Calculated properties

* In5GaPAs5 (space group P3m1), -0.75% biaxial strain in the (0001) plane: PBEsol theoretical band gap 0.00 eV
* Ag₂InGaTe₄ (space group I4̄, #82): PBEsol lattice constant a 6.346 Å, lattice constant c 12.47 Å, density 6.022 g/cm³, mean distance to the nearest neighbour 2.687 Å
* Sc2InAlN4 (space group Pmmm), at 5 GPa: PBEsol hole mass (harmonic mean over directions) 0.406 m_e
* Al₄ZrC₄ (space group P3̄m1, #164), [11̄00] axis strained uniaxially by -3%: SevenNet-0 (machine-learned potential) volume 11.8 Å³ per atom
* BiSbO₄ (space group Cmmm, #65), [010] axis strained uniaxially by +2.4%: GW (G0W0@PBE) theoretical band gap 1.79 eV
* Ir₅Ni₃Ge₄ (space group Pmm2, #25), under 4 GPa: PBEsol longest distance from Ni to its first shell of neighbours 3.086 Å, change in volume -1.583 %
* Sr2TiSnO6 (space group I4/m), at 8 GPa: HSE06 theoretical band gap 4.85 eV
* In₅AlN₆ (space group P31m, #157): r2SCAN hole mass (harmonic mean over directions) 0.212 m_e
* CaCdZnSe₃ (space group P3m1, #156): PBEsol (remark: without LO-TO splitting) top optical phonon 251 cm⁻¹
* NaAg2Br2I (space group P3m1): HSE06@PBE theoretical smallest direct gap 2.502 eV
* ordered Hg₀.₅Zn₀.₅S (space group P3m1, #156), sheared by +2.25% between the [11̄00] and [112̄0] axes: HSE06@PBE theoretical smallest direct gap 1.218 eV
* Mn₂FePd₉ (space group P4/mmm, #123): PBEsol net moment 1.12 μB per atom
* Ca₂TiTaO₆ (space group I4/m, #87): PBE energy of formation -3.07 eV per atom
* W₂CTa (space group R3̄m, #166): PBEsol density of states within about 0.2 eV of the Fermi level 0.625 states/eV per atom, mean Fermi velocity 3.899 10⁵ m/s
* TaSnPt2Te8 (space group P2/m), +1.5% biaxial strain in the (001) plane, other dimensions held: rev-vdW-DF2 density of states within about 0.4 eV of the Fermi level 0.580 states/eV per atom, energy relative to the unstrained cell 3.651 meV/atom, mean in-plane stress, positive in tension 1.385 GPa
* stannite-type Cu₂CdSiTe₄: r2SCAN volume 27.9 Å³ per atom